Y2Re4SiGeC2 in Amm2 by DFT-PBEsol => density of states within about 0.4 eV of the Fermi level 0.515 states/eV per atom
BaBe$_3$O$_4$ in P$\bar{6}$2c, no. 190, neutral Be vacancy (V$_{Be}$) (3-fold site), 64-atom supercell by DFT-PBE => mean outward shift of the defect site's first shell of neighbours 0.219 Å, largest shift of a host atom 0.219 Å
LaMnSi$_2$ in Cmcm, no. 63, neutral Mn interstitial (Mn$_{i}$), supercell size: 32 atoms, reference: pure elements by PET-OMat-S (machine-learned potential) => formation energy 1.71 eV
YAlO$_3$ in R$\bar{3}$c, no. 167, (11$\bar{2}$0) face, 5.3-Å-thick slab by WC (remark: doubtful: it includes the strain energy of another functional's geometry) => surface energy 1.48 J/m2
LiBiCl$_2$Br$_2$ in Cmmm, no. 65, two-dimensional crystal, 1-layer slab by PBEsol+D3(BJ) => formation energy -1.21 eV/atom
Ba2ZrTiO6 in Fm-3m by SevenNet-l3i5+D3(BJ) (machine-learned potential) => formation energy -3.25 eV/atom
CsI in Fm-3m, (001) surface, 7.6 Å film by DFT-PBEsol => electron affinity 1.47 eV; vs lab value: CsI (Pm-3m): electron affinity = 0.1 eV
SnO, sheet by DFT-PBE => calculated widest gap near the Fermi level 3.002 eV, calculated gap between filled and empty levels 3.002 eV